Formula & Space group & System & Method & CBM depth below vacuum [eV] \\
\hline
(1 1 0)-oriented ordered Cd$_{0.5}$Zn$_{0.5}$Te surface & I-42d & film 8.9 angstroms in thickness & PBE+D3(BJ) & 3.50 \\